crystal	symmetry	case	method	DMFT plasma frequency from the optical conductivity below 0.5 eV [eV]
rhombohedral Ti₃ZrN₃	R3m	double counting: following, bands: r2scan, kelvin: 600, wavelength: 5000	r²SCAN+DMFT at 600 K with no U on the anions, paramagnetic, from the conductivity under 0.5 eV	3.78
Ni	Fm-3m	double counting: fixed, kelvin: 600, wavelength: 555	r²SCAN+DMFT at 600 K with a fixed double counting, paramagnetic, from the conductivity under 0.5 eV	6.03
CsCl-type CoFe	-	j: 0.3, double counting: fixed, bands: r2scan, kelvin: 600, wavelength: 5000	r²SCAN+DMFT at 600 K with J = 0.3 eV and a fixed double counting, paramagnetic, from the conductivity under 0.5 eV	6.35
rhombohedral Co₃FeZr₂	R3̄m	-	r²SCAN+DMFT at 600 K with a fixed double counting, paramagnetic, from the conductivity under 0.5 eV	4.37
hexagonal AlTi₂N	P6₃/mmc	double counting: following, bands: r2scan, kelvin: 600, wavelength: 5000	r²SCAN+DMFT at 600 K with no U on the anions, paramagnetic, from the conductivity under 0.5 eV	4.09
rhombohedral CuCo₈Zr₃	R3m	-	r²SCAN+DMFT at 600 K with a fixed double counting, paramagnetic, from the conductivity under 0.5 eV	4.35
cubic Mn₂₃Lu₆	Fm3̄m	-	r²SCAN+DMFT at 600 K with a fixed double counting, paramagnetic, from the conductivity under 0.5 eV	3.81
Bi2FeO6	P321	-	PBEsol+DMFT at 600 K with no U on the anions, paramagnetic, from the conductivity under 0.5 eV	1.77